DFT results

At the r2SCAN level, Hf4AuZn3 (Pmm2) shows a volume-normalized absorption cross section of a small nanosphere in water (400–700 nm) of 21 μm²/μm³ and a volume-normalized absorption cross section of a small nanosphere in water (700–1350 nm) of 6.5 μm²/μm³. According to r2SCAN, Nb$_4$FeBi$_2$ (I4/mcm, No. 140) has a K$_0$ of 110 GPa. At the r2SCAN level, Tb$_4$Ni$_{10}$Ga$_{21}$ (C2/m, No. 12) shows a Ga 4p PDOS per atom integrated over occupied states of 2.2 and a gallium 4p band centre (filled states only, Fermi level at zero) of -3.81 eV. At the r2SCAN level, Y$_3$RhPt$_2$Zn$_2$Sn (Amm2, No. 38) shows an average Bader volume of Y of 15.0 Å³, an average Bader volume of Rh of 22.4 Å³, an average Bader volume of Pt of 28.2 Å³, an average Bader volume of Zn of 16.9 Å³ and an average Bader volume of Sn of 22.8 Å³. At the r2SCAN+rVV10 level, ordered Rb0.25K0.75TlBr2 (R-3m, rhombohedral) shows an effective mass of electrons of 0.45 m₀. According to r2SCAN shifted to the HSE06 gap, Ca$_3$GaN$_3$ (R3m, No. 160) has a static refractive index n(0) of 2.25, an optical dielectric constant of 5.07, a n(589 nm) of 2.39, a long-wavelength birefringence of 0.188, a birefringence (λ = 589 nm) of 0.250 and a direct optical absorption onset E$_{onset}$ at 1 μm⁻¹ of 2.70 eV. According to r2SCAN, Sr$_3$Ga$_2$Ge$_4$ (C2/m, No. 12) has a partial DOS of Sr 4d states at E$_F$ per eV and Sr atom of 0.46, a partial DOS of Ga 4s states at E$_F$ per eV and Ga atom of 0.037, a partial DOS of Ga 4p states at E$_F$ per eV and Ga atom of 0.38, a partial DOS of Ge 4s states at E$_F$ per eV and Ge atom of 0.023 and a partial DOS of Ge 4p states at E$_F$ per eV and Ge atom of 0.28. According to r2SCAN+rVV10, Zn$_4$MnTe$_5$ (P3m1, No. 156) has a d$_{NN}$(Zn–Te) of 2.64 Å and a d$_{NN}$(Mn–Te) of 2.69 Å.